| Formula | Symmetry | System | Functional | Remark | Result |
|---|---|---|---|---|---|
| diamond cubic elemental silicon | Fd-3m, No. 227 | defect pair of substitutional Al and substitutional Se, charge 0, spin 1/2, about C3v symmetry, nucleus: Si with 3 Si at 2.34 Å and 1 Se at 2.50 Å, with the most spin, mean of 3 alike | r²SCAN on HSE06 geometries | probably depends on the cell's size | net spin on the atom (in its Voronoi cell) 0.122 electrons |
| zircon-type hafnium(IV) silicate | - | Sb dopant on a Hf site, charge 0, spin 1/2, about D2d symmetry, nucleus: Si with 4 O at 1.62 Å, 3.01 Å from the atom with the most spin, mean of 2 alike | DD-PBE0 on HSE06 geometries | this charge is never the stable one | net spin on the atom (in its Voronoi cell) 0.004 electrons |
| antiferrodistortive strontium titanium trioxide | - | Rh dopant on a Ti site, charge +1, spin 1, about C1 symmetry, nucleus: Ti with 6 O at 1.85 to 2.14 Å, 3.99 Å from the atom with the most spin, mean of 2 alike | r²SCAN on HSE06 geometries | some of the distortion may be the host's own | net spin on the atom (in its Voronoi cell) -0.005 electrons |
| monoclinic ZrO2 | P21/c | Ta on Zr's site next to a vacancy of O, charge 0, spin 1/2, on the O site with 4 Zr at a mean 2.21 Å, about C1 symmetry, nucleus: Zr with 6 O at 2.04 to 2.31 Å, 3.32 Å from the atom with the most spin | hybrid DFT (HSE06) | - | net spin on the atom (in its Voronoi cell) 0.023 electrons; net s spin on the atom (in its PAW sphere) 0.001 electrons; net d spin on the atom (in its PAW sphere) 0.015 electrons |
| baddeleyite-type hafnium(IV) oxide | - | defect pair of a Sc dopant on a Hf site and a Si dopant on a Hf site, charge -2, spin 1/2, about C1 symmetry, nucleus: Sc with 7 O at 2.05 to 2.31 Å, part of the defect, 2.88 Å from the atom with the most spin | hybrid DFT (HSE06) | - | net spin on the atom (in its Voronoi cell) 0.001 electrons; net s spin on the atom (in its PAW sphere) 0.001 electrons |
| zincblende gallium monophosphide | - | Hf dopant on a Ga site, charge 0, spin 1/2, about D2 symmetry, nucleus: Ga with 4 P at 2.35 to 2.37 Å, 3.92 Å from the atom with the most spin, mean of 4 alike | r²SCAN on HSE06 geometries | - | net spin on the atom (in its Voronoi cell) 0.024 electrons |
| 4H-carborundum | - | Au dopant on a Si site, 4H polytype, charge -1, spin 1, on the hexagonal site of Si, about Cs symmetry, nucleus: Si with 4 C at 1.81 to 1.90 Å, 3.06 Å from the atom with the most spin, mean of 3 alike | DD-PBE0 on HSE06 geometries | the ground state is unsure | net spin on the atom (in its Voronoi cell) 0.009 electrons |
| carbon (C) | Fd-3m, No. 227 | defect pair of substitutional O and substitutional O, charge -1, spin 1/2, about Cs symmetry, nucleus: C with 4 C at 1.48 to 1.55 Å, 1.48 Å from the atom with the most spin, mean of 2 alike | r²SCAN on HSE06 geometries | - | net spin on the atom (in its Voronoi cell) -0.008 electrons |